According to DFT (LDA), a sheet of WMoSe4 in C2/m (1 layer) has an EA of 4.1 eV.